Formula  System  Method  Remark  E^f (q = -1) [eV]
single hydrogen atom at an oxygen vacancy site in amorphous In-Ga-Sn oxide, cation ratio In:Ga:Sn = 4:1:1  site average, E_F at the conduction-band edge, referenced to ½O2 and ½H2  DD-PBE0  a learned potential made the glass; not checked against measurements; some of its traps are shallow in r2SCAN, and may ionise in a larger cell; at some sites another trap is over 1 eV lower  4.27